First-principles data

With r2SCAN+rVV10//rev-vdW-DF2, we obtain for Ir(C₂H₄)(CO)₃* → Ir(CO)₃* + C₂H₄* on Ir(111) (remark: the same calculation in rev-vdW-DF2 missed its lab check; a ligand is bound by another atom than usual; an earlier saddle may be higher) an activation barrier relative to the adsorbed reactant of 1.05 eV.
With r2SCAN+rVV10//rev-vdW-DF2, we obtain for the reaction Rh(acac)3* → Rh(acac)2* + acac* on Si-terminated MnP-type RhSi(011) (axes b < a < c) precovered with 2.5 N(CH3)2 per nm² (1.58 nm² cell, acac: acetylacetonate) (remark: the same calculation in rev-vdW-DF2 missed its lab check on clean surfaces' barriers; a lower path may have been missed) an activation barrier relative to the adsorbed reactant of 0.90 eV.
With RPBE//rev-vdW-DF2, we obtain for the elementary step *SiHF → *SiF + *H on the Si/Ti-terminated (131) facet of TiSi₂ (C54 structure, a < b < c) an activation barrier relative to the adsorbed reactant of 0.40 eV.
With rev-vdW-DF2, we obtain for the reaction H2* → 2 H* on Al/Sc-terminated Al3Sc(111) precovered with 13.8 Al per nm² (1.16 nm² surface supercell) (remark: this method missed its lab check on clean surfaces' barriers; only an estimate, as no saddle converged) an activation barrier relative to the adsorbed reactant of 0.70 eV, a reverse activation barrier from the separately adsorbed products of 0.55 eV and an Ea,app (from the gas-phase reactant) of 0.66 eV.
Calculations on the reaction CH3NCH* → CH3N* + CH* on Al/Co-terminated CoAl(110) with RPBE//rev-vdW-DF2 yield an activation barrier relative to the adsorbed reactant of 1.15 eV.
With r2SCAN+rVV10//rev-vdW-DF2, we obtain for the reaction MoO(OH)F2* → MoOF2* + OH* on Mo(110) (remark: the same calculation in rev-vdW-DF2 missed its lab check; the saddle has no imaginary mode on a rigid slab) an activation barrier relative to the adsorbed reactant of 0.35 eV.
With optB88-vdW//rev-vdW-DF2, we obtain for the reaction cyclo[C(CH(CH3)2)CH2CH2CH(CH3)CH2CH2]* → cyclo[C(CH(CH3)2)CH2CH2CH(CH3)CH2CH]* + H* on Ru(0001) (remark: the same calculation in rev-vdW-DF2 missed its lab check) an activation barrier relative to the adsorbed reactant of 0.54 eV.
Calculations on Mo(NH₃)(CO)* → Mo(NH₃)* + CO* on the Mo/N-terminated β-Mo₂N(001) surface with rev-vdW-DF2 (remark: this method missed its lab check) yield an activation barrier relative to the adsorbed reactant of 0.48 eV.
With RPBE//rev-vdW-DF2, we obtain for the bond scission of adsorbed SiCl₂CH₃ that gives CH₃* and SiCl₂* on Si-terminated MoSi₂(112) with the tetragonal crystal structure (remark: only an estimate, as no saddle converged) an activation barrier relative to the adsorbed reactant of 1.32 eV.
Calculations on CHCHC_ads → CCHC_ads + H_ads on aluminum-terminated Al₃Ta(110) with r2SCAN+rVV10//rev-vdW-DF2 (remark: the same calculation in rev-vdW-DF2 missed its lab check; a much lower path may exist) yield an activation barrier relative to the adsorbed reactant of 1.38 eV.
Calculations on Ta(CH₃)₂Cl_ads → Ta(CH₃)₂_ads + Cl_ads on silicon-terminated TaSi₂(10-12) with r2SCAN+rVV10//rev-vdW-DF2 (remark: the same calculation in rev-vdW-DF2 missed its lab check; the surface itself rearranges) yield an activation barrier relative to the adsorbed reactant of 0.79 eV.
With r2SCAN+rVV10//rev-vdW-DF2, we obtain for the surface reaction CH₂CO_ads → CH₂C_ads + O_ads on single-crystal Co(0001) (remark: the same calculation in rev-vdW-DF2 missed its lab check) an activation barrier relative to the adsorbed reactant of 0.75 eV and an Ea,app (from the gas-phase reactant) of -0.71 eV.